Calculated properties

* CdIn₂SiN₄ (I4̄2m, #121): mBEEF computed bandgap 0.77 eV
* In₄GaSb₅ (Imm2, #44): vdW-DF3-opt2 computed bandgap 0.00 eV [measured: Ga0.2In0.8Sb (alloy, F-43m): band gap 0.23 eV (polycrystal, 300 K, electrical and optical)]